OH-terminated α-cristobalite SiO2(101) with 4.9 OH nm⁻² as single silanols, reaction O-H* + ScCp3 → O-Sc(C5H5)2* + CpH (first ligand exchange), calculated in a cell of 1.63 square nanometers; RPBE//r2SCAN+rVV10 (remark: r2SCAN+rVV10 missed its lab check on barriers); activation barrier (largest rise from a minimum to a saddle) 0.39 eV; transition-state energy (relative to the separated reactants) 0.78 eV; reverse barrier (from the adsorbed products) 0.97 eV; overall barrier (largest rise from any state to a later one, desorption included) 0.78 eV